gas-phase dissociative electron attachment e⁻ + CrO2(NMe2)2 → CrO2(NMe2) + NMe2⁻
functional: B2GP-PLYP-D3(BJ)//ωB97X-D3(BJ)
remark: not checked against measurements; the double hybrid and the other functionals disagree; spin-contaminated
thermodynamic threshold energy at 0 K: 3.95 eV

interstitial O in amorphous In-Ga-O with an In/Ga atomic ratio of 1/1, site hosting a peroxo group at defect charge 0, one O having Ga and In neighbors at 1.94 and 2.27 Å respectively, its partner two Ga at 1.89 and 2.07 Å
functional: HISS
remark: a learned potential made the glass; not checked against measurements, and a related check on crystals missed; a single hole may be bound too weakly; one site in one model
defect correlation energy U_eff: -0.95 eV

amorphous phosphosilicate with a 1:8 phosphorus-to-silicon atom ratio (represented by Si32P4O74), reaction P=O + H2 → P(H)-OH of one molecule with one P=O bond, at one 1.45 Å P=O bond picked for a low product, with the attacked P bonded to 4 O, and the double-bonded O to 1 P
functional: r2SCAN+rVV10
remark: the glass is a bond-switching model
zero-point correction ΔE_ZPE for the intact molecule adjacent to the bond before reaction (vs. isolated molecule and pristine glass): 0.07 eV
ZPE-corrected minus uncorrected reaction energy (both measured from the free gas and the empty glass): 0.30 eV

Ti3SiC2 in P63/mmc, No. 194, O_i diffusion, stable configuration: substitutional O on the C sublattice plus the ejected C atom
functional: RPBE on rescaled r2SCAN geometries
remark: not checked against measurements; the lowest interstitial has a host atom off its site, which may take a high barrier to reach; reaching this path from the most stable site may cost more
migration energy for three-dimensional diffusion excluding zero-point energy: 4.96 eV
3D diffusion barrier with r2SCAN zero-point correction: 4.97 eV

acidic Al–Sb hydrolysis (cluster: AlCl2(H2O)-SbH2, model for: AlSb, etchant: aq. H3O⁺), 3 additional explicit water molecules, 1 M etchant, hydrolysis
functional: ωB97M-V/C-PCM//B3LYP-D4
remark: this method missed its lab check; includes the metal's uptake of water; the metal may hold too few waters
ΔG of the reactant complex vs. separated reactants (25 °C): 31.5 kJ/mol
relative free energy of the transition state with respect to the separated reactants, Al-Sb scission and H transfer at 25 °C: 32.1 kJ/mol
ΔG_PC relative to isolated reactants (T = 25 °C): -92.2 kJ/mol

α-cristobalite SiO2(101) with 4.9 single silanols per nm², band of the antisymmetric Si-C stretch of CH3 bonded to Si (mixed with the rock of CH3 bonded to Si; skeletal bend at Si bonded to two C and two O; one mode per cell) at the reacting site after the step O-H* + SiMe3(OMe) → O-SiMe2(OMe)* + CH4, 1.6 nm² cell
functional: PBEsol
remark: not checked against measurements; the product may have lower forms; rough, from few k-points
IR band intensity per simulation cell (sum over both field directions parallel to the surface): 110 km/mol

bare Al(111), ordered monolayer of the carboxylic acid C7H5F9O2 (R-COOH → RCOO* + ½ H2, R = 1H,1H,2H,2H-perfluorohexyl), 3.63 molecules per nm², 1 per cell
functional: rev-vdW-DF2
remark: not checked against measurements; a thicker slab binds a little more weakly
reaction energy per molecule relative to the uncoated surface and gas-phase molecules (negative = favorable): -2.22 eV
SAM formation energy per area vs the unfunctionalized surface and gas-phase precursor (favorable when negative): -8.1 eV/nm²

In-Ga-Zn oxide (amorphous, 5:1:3 metal atomic ratio), O atom (bonded to 3 In and 1 Zn; 2.74 Å from the defect) at an O vacancy holding one H (charge -1; as H on metal; the missing O was bonded to 1 In, 1 Ga and 1 Zn; nearest metals Zn at 1.5 Å, In at 2.1 Å, Ga at 2.5 Å, Zn at 3.3 Å and Zn at 3.4 Å)
functional: r2SCAN
remark: such values missed their lab check; a learned potential made the glass; it may ionize in a larger cell; metals trap two of the electrons, and in HSE06 such forms are almost never as stable as charge +1
C_Q(¹⁷O): 2.02 MHz
quadrupole asymmetry parameter η: 0.51

HfCp2(NH)Cl adsorbed on Hf/N-terminated HfN(100)
functional: rev-vdW-DF2
largest C-C bond length inside the adsorbate: 1.46 Å
intra-adsorbate Hf–Cl bond length: 2.83 Å
intra-adsorbate Hf–N bond length: 2.01 Å

V_O + 2H defect close to the a-HfO2/1L-WS2 interface, at a depth of 1.1 Å in amorphous HfO2 from interface 1
functional: HSE06+D3(BJ)
remark: one site in one model; the defect moves or rebonds away from this site; a lower structure may be missing; not checked against measurements
total detachment energy of 2 H to free atoms at unchanged charge state +2: 4.59 eV
binding energy (positive if bound) relative to 2 free H atoms (Fermi level at the CBM of monolayer WS2): 4.59 eV

antiparallel-oriented AlSe-on-ZrS2 heterobilayer (GaSe-type AlSe), AbC-AccA, stacking listed bottom to top, anions in uppercase, layers strained to a common in-plane lattice constant
functional: rev-vdW-DF2
remark: not checked against measurements
ΔV (top vacuum − bottom vacuum): 96.4 mV
interlayer shear mode (SM) frequency for rigid layers: 17.5 cm⁻¹
layer-breathing phonon frequency with the layers treated as rigid: 36.3 cm⁻¹

indium gallium oxide (amorphous, 1 In per 5 Ga), O atom (bonded to 2 In and 1 Ga; 3.35 Å from the defect) at an O vacancy holding one H (charge -1; as H on metal; the missing O was bonded to 1 In and 2 Ga; nearest metals Ga at 1.3 Å, Ga at 1.8 Å, In at 2.4 Å, Ga at 3.1 Å and Ga at 3.6 Å)
functional: LAK on r2SCAN geometries
remark: such values missed their lab check; a learned potential made the glass; the structure isn't a minimum in HSE06; it may ionize in a larger cell; metals trap two of the electrons, and in HSE06 such forms are almost never as stable as charge +1
C_Q(¹⁷O): 3.84 MHz

(111) face of bare platinum, ordered monolayer of the alkyne C8H6 (R-C≡CH → RCC* + ½ H2, R = phenyl), 3.75 × 10¹⁴ molecules/cm², 1 per cell
functional: r2SCAN+rVV10 on rev-vdW-DF2 geometries
remark: not checked against measurements
reaction energy per molecule relative to the uncoated surface and gas-phase molecules (negative = favorable): -2.01 eV
work function Φ of the uncoated substrate: 5.85 eV

TiAl in P4/mmm, No. 123, free-standing 1.83 nm thick (110) film, 13 atomic layers thick, Al-terminated on both sides, indices refer to the four-atom unit cell
functional: PBEsol on rescaled r2SCAN geometries
remark: functionals differ widely on its moments
maximum magnetic moment per atomic site: 0.00 μB

regular Ga-O bond near the interface of Al2SiO5 on GaN(0001), 0.1 Å into the amorphous Al2SiO5 from interface 1, the Ga face, (0001), of GaN against Al2SiO5, total charge 0, reaction: Ga-O + H2 → Ga-H + H-O
functional: r2SCAN
remark: one path at one site in one model; not checked against measurements
forward activation energy: 1.21 eV

a 6-atom In cluster on β-Si3N4(10-10) with 4.5 NH2 and 4.5 NH per nm², unreacted with the surface
functional: rev-vdW-DF2
remark: the same calculation in r2SCAN+rVV10 missed its lab check; the flat form may be barely stable, or a saddle; the flat form isn't level
energy change on going from the flat-lying to the heaped or upright form: -1.03 eV